At the HISS + transition-state theory with a kT/h prefactor level, an O vacancy near the amorphous Al2O3/β-Ga2O3(-201) interface (1.4 Å into the amorphous Al2O3 from interface 1, total charge +1, reaction: H in the O vacancy → the vacancy + H on a nearby anion) (remark: one path at one site in one model; not checked against measurements) shows a log₁₀ of the forward reaction rate (s⁻¹) including zero-point energy at 125 °C of -24.9 and a log₁₀ of the forward reaction rate (s⁻¹) including zero-point energy at 400 °C of -9.2.